Simulation summary

| formula | system | theory | remark | E_onset (O K-edge, σ = 0.25 Mb) [eV] | centroid energy of the O K-edge absorption spectrum between 528 and 548 eV [eV] | O K-edge XANES peak energy (peak 1 of 4) [eV] | E_peak (O K-edge XAS, 2nd of 4 peaks) [eV] | position of the 3rd of 4 oxygen K-edge X-ray absorption peaks [eV] | O K-edge XAS peak position (4th of 4 peaks) [eV] |
|---|---|---|---|---|---|---|---|---|---|
| amorphous InGaZnO4 of low density (4.75 g/cm³) | O atom (neighbours Zn at 2.05 Å (which has 4 O), Zn at 2.05 Å (4 O), In at 2.10 Å (5 O), In at 2.21 Å (5 O)), defect-free, quenched sample 4, 1 eV broadening, energy scale calibrated to ZnO's measured peak | r²SCAN with half a core hole | such values missed their lab check; a learned potential made the glass | 531.50 | 538.67 | 534.1 | 536.2 | 538.1 | 545.3 |